formula	space group	case	functional	remark	result
(N2)_i in a-InGaO (In:Ga = 2:1)	-	at a site beside a void where it rests at charge 0 as an N2 molecule, with N bonded to Ga at 2.32 Å, and N bonded to In at 2.41 Å, Fermi level at the conduction band minimum, against N2 gas	HSE06	a learned potential made the glass; not checked against measurements; without dispersion; one site in one model	E_form, charge state 0 2.40 eV
removal of one chlorine atom from an isolated TaHCl2 molecule to leave TaHCl	-	-	r2SCAN-D4//ωB97X-D3(BJ)	not checked against measurements; a ground state's spin is unsure	0 K bond dissociation energy 5.33 eV
amorphous InGaZnO4	-	O atom (bonded to 1 In and 2 Ga at 1.87 to 2.29 Å), defect-free, quenched sample 4	r2SCAN with semicore states	such values missed their lab check; a learned potential made the glass	¹⁷O quadrupolar coupling constant C_Q 4.84 MHz
the reaction cyclo[CH(SiH3)CHCHCHCH]* → (Cp)* + SiH3* on Co/Si-terminated CoSi2(110)	-	-	rev-vdW-DF2	not checked against measurements	reaction energy at infinite separation of the adsorbed species -0.71 eV
gaseous Ru(NH2)	-	name: amidoruthenium	ωB97M-V without VV10//ωB97X-D3(BJ)	not checked against measurements	electronic contribution to the mean static polarizability 8.20 Å³
titanium at the Σ5 (001) twist grain boundary in face-centered cubic iridium	-	one solute atom per 0.74 nm²	RPBE	only its sign in r2SCAN was checked against measurements	change in ideal work of separation per segregant atom, Rice-Wang thermodynamic model, segregant at its most favourable site on either fracture surface (negative if embrittling) -0.14 eV
amorphous Ga2O3	-	Ga atom (neighbours O at 1.92, 1.92, 1.97 and 1.99 Å; nearest metal Ga at 2.95 Å; 1.7 Å from the defect) with the most spin in its sphere at an O vacancy (charge +1; the missing O was bonded to 3 Ga; nearest metals Ga at 1.7 Å, Ga at 1.9 Å, Ga at 2.0 Å, Ga at 3.1 Å and Ga at 3.4 Å)	HSE06 on r2SCAN geometries	a learned potential made the glass; this form is never the stable one in HSE06	local s spin magnetization inside the PAW sphere 0.105 electrons; atomic p spin population (PAW sphere) 0.077 electrons; local d spin magnetization in the PAW sphere 0.012 electrons
initially bare Si(100), with buckled dimers (p(2×2)), after adsorbing 3.4 Br per nm²	-	reaction HBr(g) → Br(surface) + 1/2 H2(g), 1.18 nm² cell	r2SCAN+rVV10	this method missed its lab check on metals	avg. reaction energy, zero to current coverage -1.95 eV
L21 Ni2ZnGe	-	-	RPBE	-	cell length a 5.875 Å
gas-phase reaction Si(CH3)3(N(CH3)2) + Si(NH2)(OSiH3)3 → Si(CH3)3(NH2) + Si(OSiH3)3(N(CH3)2)	-	second reactant: a molecular model of an amino group on oxide; surface modeled: silicon oxynitride	ωB97X-D3(BJ)	-	R_Si–N (reacting bond in reactant 1) 1.74 Å; Mayer bond index for the Si-N bond that reacts in the first reactant 1.07; Hirshfeld charge of Si in the first reactant 0.41 e; R_Si–N (reacting bond in reactant 2) 1.70 Å; Mayer bond order of the reacting Si-N bond in the second reactant 1.31; reaction-site Si charge in the second reactant from Hirshfeld population analysis 0.58 e
gaseous SiH2(NCO)	-	name: dihydrido(isocyanato)silicon	ωB97M-V//ωB97X-D3(BJ)	-	proportion of Si 3p character in the vertically ionised molecular orbital 63 %; proportion of Si 3s character in the vertically ionised molecular orbital 12 %; proportion of H 1s character in the vertically ionised molecular orbital 7 %; proportion of N 2p character in the vertically ionised molecular orbital 7 %; proportion of O 2p character in the vertically ionised molecular orbital 5 %; RMS radius of the vertically ionized orbital 1.8 Å
gas-phase ion-pair process e⁻ + MoCl(NH2) → MoCl⁺ + NH2⁻ + e⁻	-	-	CCSD(T)//ωB97X-D3(BJ)	not checked against measurements	thermochemical threshold E_th(0 K) 10.86 eV
clean copper (100) surface	-	ordered monolayer of the carboxylic acid C11H5F17O2 (R-COOH → RCOO* + ½ H2, R = 1H,1H,2H,2H-perfluorodecyl)	BEEF-vdW on rev-vdW-DF2 geometries	this kind of calculation missed its lab check	surface coverage that minimizes the energy per molecule (out of 2.25, 2.63 and 3.16) 2.63 molecules/nm²
a-HfO2 with a surface OH coverage of 6.7 per nm²	-	reaction O-H* + Si(nPr)(OMe)3 → O-Si(nPr)(OMe)2* + MeOH (Si(nPr)(OMe)3 = trimethoxy(propyl)silane), 1.19 nm² cell, gas at 10 Pa	transition-state theory on r2SCAN+rVV10	not checked against measurements; one patch of a glass that a learned potential made; other bonds change too	Arrhenius activation energy for product desorption into the gas phase at 250 °C 0.79 eV; log10 of the product desorption prefactor in s⁻¹ (250 °C) 17.5; log10 k in s⁻¹ for the product desorption step at 250 °C 9.9
antipolar orthorhombic (Pbca) HfO2 doped with 6.25 cat.% Si	-	clamped to the polar phase's (001) plane at 0% biaxial strain, in its own lowest orientation, one quasi-random Hf30Si2O64 cell	HSE06 on r2SCAN+rVV10 geometries	not checked against measurements	total energy difference with respect to the Pca2_1 ferroelectric film 34.5 meV per formula unit
free-standing (100) film of 2 cation layers cut from body-centred tetragonal (P42/mnm) ZnO	-	indexed on a 5.5 × 5.5 × 3.3 Å cell, bare	r2SCAN+rVV10	not checked against measurements	surface energy γ (mean of both faces) 0.86 J m⁻²; ΔE vs. bulk WZ (P63mc) 554.6 meV per cation; energy of the crystal that it was cut from relative to the bulk wurtzite (P63mc) phase 76.7 meV per cation; magnitude of the vacuum-level step across the film 0.00 eV
aqueous cleavage of the Si-O bond of Si(CH=CH2)(OH)2-OSiH3 (a cluster model of a low-k film or a silane's monolayer) by HF with H3O⁺	-	3 further explicit waters, etchant at 1 mol/L, its parts already together, associative path	PBE0-D3(BJ)/SMD//B3LYP-D4	this method missed its lab check; the change with temperature is unreliable	log10 of the Eyring rate constant per bond (s⁻¹) at 80 °C and 1 M preassociated etchant 1.3
CO2* → CO* + O* on Mo(110)	-	-	optB88-vdW//rev-vdW-DF2	not checked against measurements	reaction energy at infinite separation of the adsorbed species -1.51 eV
a-TiO2 with a surface OH coverage of 4.1 per nm²	-	reaction [C2H3O2]* + Ru(tmm)(CO)3 → [C2H3O2]Ru(tmm)(CO)2* + CO (Ru(tmm)(CO)3 = tricarbonyl(trimethylenemethane)ruthenium) at a full inhibitor layer of acetic acid (bound by AcOH + OH* → C2H3O2* + H2O; 4.1 per nm²), 1.46 nm² cell, gas at 10 Pa	transition-state theory on HSE06-D3(BJ)//r2SCAN+rVV10	not checked against measurements; an unconfirmed saddle; one patch of a glass that a learned potential made; with estimated vibrations	log k (base 10, k in s⁻¹) for the surface reaction from the adsorbed state at 250 °C -6.2
a free-standing (001) film of 2 cation layers cut from polar orthorhombic (Pca21) Hf0.5Zr0.5O2	-	polar axis c, Hf and Zr in alternate planes, 1×2 cell, with 1 × (O²⁻ added on the positive face and O²⁻ taken off on the negative face) per 53 Å² cell, faces named by its polarization as cut	r2SCAN+rVV10	not checked against measurements; the film left that phase as it relaxed, and what it became depends on the search	effective coordination number (ECN) in cation layer 1, counting from the positively polarised face 5.2; effective coordination number (ECN) in cation layer 2, counting from the positively polarised face 5.2
amorphous SiO2 surface at a coverage of 4.1 OH per nm²	-	C atom (in a molecule with no bond to the surface; bonded to 2 H, N and C; one of 4 alike) of intact adsorbed SiH2(NEt2)2, coverage 0.69 per nm²	HSE06 ΔSCF on r2SCAN+rVV10 geometries	not checked against measurements; one small patch, and a learned potential made the glass; the surface is metastable, as it has a lower form	core-level C 1s binding-energy shift (relative to C bonded to 2 H, N and C in gaseous SiH2(NEt2)2) -0.18 eV
gas-phase reaction SnCl2(OH)2 → SnCl(OH)2 + Cl	-	-	a collision-limit estimate on CCSD(T)//PBE0-D3(BJ)	not checked against measurements	upper bound on log10(k∞/s⁻¹) at 200 °C -22.6; upper bound on log10(k∞/s⁻¹) at 300 °C -15.7; upper bound on log10(k∞/s⁻¹) at 400 °C -10.9
Al	Fm-3m	in shear on (110) along [001], other stresses relaxed	r2SCAN	past the first instability in r2SCAN	shortest interatomic distance d(Al–Al) at the highest stress for pairs that were neighbours before straining 2.63 Å; longest Al–Al bond length at peak stress (bonds as defined in the unstrained crystal) 3.27 Å
gas-phase reaction BMe2(NHMe) → BHMe2 + HN=CH2	-	-	CCSD(T)//PBE0-D3(BJ)	not checked against measurements	enthalpy of activation at 298 K (one step) 254.1 kJ/mol
LiPtGa2	Fm-3m	-	r2SCAN	not checked against measurements	ballistic-limit conductance per cross-sectional area, current crossing the (001) plane 0.683 ×10¹⁵ S/m²; ballistic-limit conductance per cross-sectional area, current crossing the (110) plane 0.669 ×10¹⁵ S/m²; ballistic-limit conductance per cross-sectional area, current crossing the (111) plane 0.697 ×10¹⁵ S/m²; average Sharvin conductance per unit area over all plane orientations 0.683 ×10¹⁵ S/m²
reaction AlH(N(CH3)2)2* → Al(N(CH3)2)2* + H* on Al/Sc-terminated Al3Sc(111)	-	-	rev-vdW-DF2	this method missed its lab check	transition-state energy relative to the adsorbed reactant 0.38 eV; E_TS − E(gas-phase reactant) -1.73 eV
surface decomposition of MoOCl2* to MoOCl* + Cl* on the Si termination of Mo3Si(110)	-	-	RPBE//rev-vdW-DF2	this method puts whole depositions too far uphill	reaction energy at infinite separation of the adsorbed species -0.20 eV
wurtzite GaN	-	nearest-neighbor Si_Ga–V_N pair, net spin 0 μB at charge +2 and 1 μB at charge +1	r2SCAN	the pair isn't bound at some charges; from an extrapolated curve; such barriers missed their lab check, and real ones can be far lower	classical electron capture barrier at charge +2 from the configuration coordinate diagram 0.00 eV
In-Ga-Zn oxide (amorphous, 1:4:1 metal atomic ratio)	-	O atom (bonded to 3 Ga; 3.65 Å from the defect) at interstitial H (charge -1; as a hydroxyl; nearest metals Ga at 2.4 Å, Zn at 2.6 Å, In at 2.8 Å, In at 2.9 Å and Ga at 3.2 Å)	r2SCAN	not checked against measurements; a learned potential made the glass; metals trap two of the electrons, and in HSE06 such forms are almost never as stable as charge +1; without the cell's charged background, about 0.2 eV higher per unit of positive charge; with the core hole its sign may differ	initial-state O 1s core-level binding energy shift relative to the O average in the defect-free film -0.10 eV; O 1s binding energy shift in the initial-state approximation, relative to the same atom without the defect 0.21 eV
sapphire (Al2O3)	-	diffusion of interstitial Li, path: the lowest for long-range travel within one plane, charge +1	PBEsol	a rival form or path lies close; not checked against measurements	lowest principal component of the activation elastic dipole tensor, transition state minus the orientation average of the ground state (positive if the crystal expands) 5.2 eV; intermediate principal value of the saddle-point elastic dipole tensor relative to the orientation-averaged ground state (positive = expansive) 8.1 eV; largest eigenvalue of ΔP_ij = P_ij(saddle) − ⟨P_ij(ground state)⟩ averaged over orientations (positive for lattice expansion) 14.3 eV
one N atom replacing one O atom in amorphous In-Ga-Zn oxide (In:Ga:Zn atomic ratio 4:1:1)	-	at an O site originally bonded to Ga at 1.82 Å, In at 2.11 Å, In at 2.17 Å, Fermi level at the conduction band minimum, against ½N2 and ½O2	HISS	a learned potential made the glass; not checked against measurements, and a related check on crystals missed; one site in one model	E_form, charge state +1 6.34 eV; E_form, charge state -1 4.35 eV
*CH3CH(CH3)NH2 → *CH3CH(CH3)NH + *H on the Al/Ni-terminated NiAl(110) facet	-	-	optB88-vdW//rev-vdW-DF2	not checked against measurements	reaction energy at infinite separation of the adsorbed species 0.17 eV